DFT results

orthorhombic Ti₅CrCo₆ in Cmmm by r2SCAN meta-GGA → electrons per atom (filled shells, Ti 3d) 2.9, band centre from the Fermi level (filled shells, Ti 3d) -2.40 eV, electrons per atom (filled shells, Cr 3d) 5.1, band centre from the Fermi level (filled shells, Cr 3d) -1.87 eV, electrons per atom (filled shells, Co 3d) 7.8, band centre from the Fermi level (filled shells, Co 3d) -2.53 eV
triclinic C₂₄H₂₀N₂O₁₂ in P1̄ by r2SCAN+rVV10 → electrons per atom (filled shells, N 2p) 4.0, band centre from the valence band top (filled shells, N 2p) -7.10 eV
monoclinic Sn₆SeS₅ in C2/m by r2SCAN+rVV10 → electrons per atom (filled shells, Sn 5s) 1.9, band centre from the Fermi level (filled shells, Sn 5s) -6.33 eV, electrons per atom (filled shells, Sn 5p) 1.7, electrons per atom (filled shells, Se 4p) 4.5, band centre from the Fermi level (filled shells, Se 4p) -3.87 eV, electrons per atom (filled shells, S 3p) 4.6
orthorhombic C₆H₆N₄NiS₂ in P2₁2₁2₁ by r2SCAN+rVV10 → electrons per atom (filled shells, H 1s) 0.6, band centre from the valence band top (filled shells, H 1s) -6.27 eV, electrons per atom (filled shells, S 3p) 4.3, band centre from the valence band top (filled shells, S 3p) -2.23 eV
PbFCl-type BaHCl by r2SCAN meta-GGA → electrons per atom (filled shells, Ba 5p) 6.0, band centre from the valence band top (filled shells, Ba 5p) -11.24 eV, electrons per atom (filled shells, H 1s) 1.7, band centre from the valence band top (filled shells, H 1s) -0.32 eV, electrons per atom (filled shells, Cl 3p) 5.8, band centre from the valence band top (filled shells, Cl 3p) -2.45 eV
rhombohedral Y₃Ni₈Ga in R3m by r2SCAN meta-GGA → electrons per atom (filled shells, Ga 4p) 2.3, band centre from the Fermi level (filled shells, Ga 4p) -3.47 eV
monoclinic K₃CrRh₂Se₆ in C2/m by r2SCAN meta-GGA → electrons per atom (filled shells, Se 4p) 4.7, band centre from the valence band top (filled shells, Se 4p) -2.68 eV
CuIr2Te4 in Fd-3m by r2SCAN meta-GGA → electrons per atom (filled shells, Te 5p) 4.2, band centre from the Fermi level (filled shells, Te 5p) -3.78 eV